DFT results

At the r2SCAN level, the (101) surface of AlFe5Ti4 (P4/mmm, #123) (TiFe-terminated, with TiFe and FeAl beneath) shows an isotropic surface stress f (tensile positive) of 1.8 N/m. According to r2SCAN, the (110) surface of Ti2Ba3S7 (I4/mmm, #139) (terminated by a half layer of S, with Ba3Ti2S3 beneath) has a computed band gap energy at the crystal face of 0.11 eV. According to RPA+ on r2SCAN's orbitals, diffusion of interstitial Al in ZnTe (+3 charge state) (remark: In r2SCAN a form with the displaced host atom further from the guest, or the host further rearranged, lies up to 0.5 eV below the lowest compact form; this method missed its lab check) has an E_mig for diffusion in three dimensions of 1.05 eV. At the r2SCAN with HSE06 band edges level, a substitutional Cl impurity at the O site (Cl_O) in Sr2PO3N (Pnma, #62) (8d site (0.23, 0.53, 0.33)) (remark: further charges may be stable) shows a zero-phonon energy for hole capture at a centre of charge -1 of 3.16 eV, a dFC (hole capture, initial charge state -1) of 1.30 eV, a mean phonon energy of the q → q + 1 hole-capture transition with q = -1 of 70 meV, a lower-bound estimate of the Huang–Rhys parameter S for hole trapping in charge state -1 of 18.4, a ΔEb (classical, nonradiative hole capture, q = -1) of 0.67 eV and an emission maximum assuming radiative hole capture by a center of charge -1 of 1.87 eV. At the r2SCAN level, the (100) surface of Sc5ZrNi4 (P4/mmm) (ending in 5 Sc over ZrNi4) shows a WF of 3.36 eV. At the r2SCAN with HSE06 band edges level, a Ga antisite on the In site (Ga_In) in ordered In0.5Ga1.5O3 (P-1, #2) (at the defect's most favorable μ limit) shows an E_f(q = +1, EF = E_VBM) of -0.77 eV and an E_f(q = 0, EF = E_VBM) of 0.01 eV. At the r2SCAN level, the (001) surface of CsC2O2 (C2/m, #12) (Cs-terminated, with 2 O beneath) shows a specific surface energy of 0.15 J/m². According to r2SCAN with HSE06 band edges, In on Ca's site in Ca3In2Si3O12 (Ia-3d) has a luminescence band width at 300 K for capture of a hole by the defect with charge 0 of 0.67 eV. According to HSE06, the (001) surface of C20H28N8Na2NiO6 (P-1, #2) (terminated by N (out of CN), with a half layer of H, C (out of CN), a half layer of H, C, N (out of CN), a half layer of H, H, C, N, C (out of CN) and H beneath, from the bulk band edges) has a CBM depth below vacuum of 1.74 eV. At the r2SCAN with HSE06 band edges level, Ga vacancy in Ca5Ga2As6 (Pbam) (in the growth that favours it most) (remark: further charges may be stable) shows a defect formation enthalpy with the Fermi energy at midgap of 1.80 eV. According to r2SCAN, the (0001) surface of BaPt2O6 (P-31m) (ending in half a plane of Ba over 3 O) has a displacement of surface barium atoms away from the middle of the slab of -0.45 Å. According to r2SCAN, the (100) surface of Ti5Ge4 (Pnma, #62) (Ge-terminated, with 2 Ti and 2 Ti beneath) has a WF of 3.95 eV. According to r2SCAN, a neutral vacancy on the Ni sublattice (V_Ni) in MnP-type NiSi (Pnma, #62) (Ni-rich) has a ΔEf of 2.09 eV. At the HSE06 level, a substitutional Ba impurity at the Cs site (Ba_Cs) in CsK2HoP2O8 (P-3m1, #164) (remark: further charges may be stable; 4f levels left out) shows an ε(−1/+1) − Ev of 5.86 eV and an Ec − ε(−1/+1) of 0.95 eV. According to HSE06, interstitial H in beta-HfMo2O8 (C2/c) has an ε(0/+1) − Ev of 3.17 eV and a donor ionization energy (0/+1) of 1.21 eV. According to r2SCAN with HSE06 band edges, Sn on Bi's site in Sr2Bi2O2Se3 (C2/m) (in the growth that favours it most) (remark: further charges may be stable) has a defect formation enthalpy with the Fermi energy at midgap of 0.75 eV. According to r2SCAN with HSE06 band edges, a Ni antisite on the Ta site (Ni_Ta) in Ni3Ta2S8 (Pbam, #55) has an unpaired-spin count for q = 0 of 1 and an unpaired-spin count for q = -1 of 0.00. According to r2SCAN with HSE06 band edges, a vacancy on the Bi sublattice (V_Bi) in ScBi3O6 (R-3, #148) (at the defect's most favorable μ limit) has an E_f(q = +2, EF = E_VBM) of 1.76 eV and an E_f(q = -3, EF = E_VBM) of 5.67 eV. According to r2SCAN with HSE06 band edges, a substitutional Cl impurity at the O site (Cl_O) in TaAgO3 (R-3c, #167) (remark: further charges may be stable) has an ε(0/+1) − Ev of 3.37 eV and a donor ionization energy (0/+1) of 0.00 eV. At the HSE06 level, the (111) surface of HfMgY2O6 (P21/c, #14) (O-terminated, with 2 O, O and O beneath, from the bulk band edges) shows a CBM depth below vacuum of 1.31 eV. According to HSE06, a C–vacancy defect pair (C_O–V_O) in bixbyite In2O3 (Ia-3, #206) has a metastable ε(+2/+3) − Ev of 1.92 eV, a metastable Ec − ε(+2/+3) of 0.68 eV, a metastable ε(+1/+2) − Ev of 2.10 eV, a metastable Ec − ε(+1/+2) of 0.50 eV, a metastable ε(0/+1) − Ev of 2.12 eV and a metastable donor ionization energy (0/+1) of 0.49 eV. According to HSE06, the (100) surface of Sn2AgYSe4 (P2/m, #10) (terminated by a half layer of YSn, with 2 Se beneath, from the bulk band edges) has a valence band maximum below the vacuum level of 4.27 eV. At the r2SCAN with HSE06 band edges level, a vacancy on the N sublattice (V_N) in Al2BeSiN4 (I-42m, #121) shows an emission FWHM at 300 K for electron capture in charge state +2 of 0.71 eV. At the r2SCAN+rVV10 with HSE06 band edges level, a Sb self-interstitial (Sb_i) in ordered Ga0.875Al0.125Sb (F-43m, #216) shows an ε(0/+1) − Ev of 0.16 eV, a donor ionization energy (0/+1) of 0.77 eV, an acceptor ionization energy (−1/0) of 0.69 eV and an Ec − ε(−1/0) of 0.24 eV.